r²SCAN+rVV10 predicts that a free-standing (0001) film of 5 cation layers cut from layered hexagonal (P63/mmc) GaN (indexed on a 3.3 × 3.3 × 4.7 Å cell, bare) (remark: not checked against measurements; rough) has an energy of a triplet state above the singlet of 4.0 eV.
r²SCAN+rVV10 gives an M-phase (P21/c) HfO2 (111) film with 3 layers of metal ions and vacuum on both sides (with 4 × (O replaced by 2 F) on each face per 49 Å² cell) (remark: not checked against measurements; rough) an energy of a triplet state above the singlet of 5.2 eV.
r²SCAN+rVV10 predicts that a free-standing (101) film of 5 cation layers cut from tetragonal (P42/nmc) ZrO2 (indexed on a 3.6 × 3.6 × 5.2 Å cell, at +1.5% biaxial strain, bare) (remark: not checked against measurements; only metastable; rough) has an energy of a triplet state above the singlet of 4.7 eV.
r²SCAN+rVV10 predicts that the 8-cation-layer α-Al2O3(0001) slab (corundum, R-3c) in vacuum (indexed on a 4.8 × 4.8 × 13.0 Å cell, with 1 × (O added as a peroxide) on each face per 20 Å² cell) (remark: not checked against measurements; rough) has an energy of a triplet state above the singlet of 3.1 eV.
r²SCAN+rVV10 predicts that an M-phase (P21/c) Hf0.5Zr0.5O2 (111) film with 5 layers of metal ions and vacuum on both sides (Hf and Zr in alternate planes, with 1 × (O added as a peroxide) on each face per 49 Å² cell) (remark: not checked against measurements; rough) has an energy of a triplet state above the singlet of 3.3 eV.
r²SCAN+rVV10 gives a (0001) slab in vacuum with 6 cation layers cleaved from bulk wurtzite AlN (space group P6_3mc) (2×2 cell, with 4 × (Cl⁻ added on the positive face and H⁺ added on the negative face) per 33 Å² cell) (remark: not checked against measurements; unsure, as the film's gap is nearly or fully closed in r2SCAN+rVV10; rough) an energy of a triplet state above the singlet of 1.7 eV.
r²SCAN+rVV10 gives an isolated MgO(110) slab of 3 cation planes built from the B1 (Fm-3m) phase (bare) (remark: not checked against measurements; rough) an energy of a triplet state above the singlet of 3.5 eV.